LDA run on CH3/SiH3-functionalized Ge(111) surface (coverages of ⅔ and ⅓, respectively) at a strain of +1.2% finished: grafting energy (ΔE_graft) = 0.165 eV per site, ionization potential (IP) = 4.13 eV